We ran r²SCAN with HSE06 band edges on Ge on P's site in CaP [P-62m] (site 4h at 1/3 2/3 0.2) and found that its N_unpaired (q = +1) is 2, its N_unpaired (q = 0) is 1 and its N_unpaired (q = -1) is 0.00.
We ran DFT (r2SCAN) on Hf migration by the interstitial mechanism in SrTiO3 [I4/mcm] (tetragonal, charge +3, unpaired electrons: 1) and found that its energy barrier for three-dimensional migration is 2.60 eV.
When N on Se's site in BiSe2 [C2/m] (site 4i at 0.42 0 0.04) is calculated with r²SCAN+rVV10 with HSE06 band edges, the N_unpaired (q = +3) is 0.00, the N_unpaired (q = +2) is 1, the N_unpaired (q = +1) is 0.00, the N_unpaired (q = 0) is 1 and the N_unpaired (q = -1) is 0.00.
When TmOI [P4/nmm] is calculated with r²SCAN+rVV10 with HSE06 band edges (remark: only lower bounds), the p-type limit of EF − EV is -0.18 eV and the n-type doping limit (E_CBM − EF) is -0.41 eV.
When the MgZrN2 (100) surface [I4_1/amd] (MgZrN2 termination above MgZrN2) is calculated with DFT (r2SCAN), the outward relaxation of surface Mg atoms relative to the slab center is -0.04 Å, the outward relaxation of surface Zr atoms relative to the slab center is -0.08 Å and the outward relaxation of surface N atoms relative to the slab center is -0.03 Å.
We ran r²SCAN+rVV10 with HSE06 band edges on Cu vacancy in CuHgSeBr [Pmma] (in equilibrium with the phases into which the crystal would decompose) (remark: further charges may be stable) and found that its formation energy for EF in the middle of the band gap is 0.02 eV.
We ran DFT (r2SCAN) on the Ag2TeO3 (100) surface [P2_1/c] (Ag2O termination above TeO) and found that its outward relaxation of surface Ag atoms relative to the slab center is -0.32 Å and its outward relaxation of surface O atoms relative to the slab center is 0.05 Å.
When Br at the Te position (BrTe) in InSiTe3 [C2/m] (Wyckoff 8j, (x, y, z) = (0.24, 0.17, 0.74), defect E_f minimized over growth conditions) is calculated with r²SCAN+rVV10 with HSE06 band edges (remark: further charges may be stable), the formation energy for EF in the middle of the band gap is 0.20 eV.
When a neutral Se vacancy defect (VSe) in Cd2TeSe [P3m1] (Se-rich limit) is calculated with r²SCAN+rVV10, the ΔEf is 3.0 eV.
We ran DFT (r2SCAN) on the B-type Er2SiO5 (20-1) surface (O termination above O) and found that its outward relaxation of surface O atoms relative to the slab center is -0.42 Å.
When Li at the Zn position (LiZn) in stannite CuZn2GaSe4 (optimal growth conditions for forming the defect) is calculated with r²SCAN with HSE06 band edges, the energy of formation for net charge 0 with the electron chemical potential at the VBM is 0.88 eV and the energy of formation for net charge -1 with the electron chemical potential at the VBM is 0.94 eV.
We ran r²SCAN+rVV10 with HSE06 band edges on a Te vacancy defect (VTe) in HgZn2Te3 [Cc] (Wyckoff site 4a, (x, y, z) = (0.14, 0.09, 0.39), atomic chemical potentials minimizing the defect formation energy) and found that its formation energy for EF in the middle of the band gap is 1.77 eV.